Simulation summary

Crystal & Space group & System & Theory & Result \\
\hline
SbRuO3 & Pm-3m & - & MACE-MPA-0 (machine-learned potential) & longitudinal wave velocity of the polycrystalline aggregate 5.624 km s⁻¹; transverse sound velocity v$_t$ of the polycrystalline aggregate 1.720 km s⁻¹; Debye temperature derived from elastic moduli 251.6 K \\
BaSrLaNbO$_6$ & Cm, No. 8 & - & GW (G0W0@r²SCAN) & absorption edge at α = 10 μm⁻¹ 5.442 eV; optical reflectivity at a wavelength of 589 nm 12.10 %; optical constant n at 589 nm 2.066; Im(ñ) at 589 nm 0.000; optical constant n at 193 nm 2.298; Im(ñ) at 193 nm 1.385 \\
SrYMg$_4$Pt$_2$ & Amm2, No. 38 & - & HSE06 & theoretical E$_{gap}$ 0.00 eV \\
TiBr2I2 & Cmmm & +5.4% shear strain between [001] and [100] & rev-vdW-DF2 & E$_{strained}$ − E$_{unstrained}$ 1.914 meV/atom; shear stress σ$_s$ 0.352 GPa \\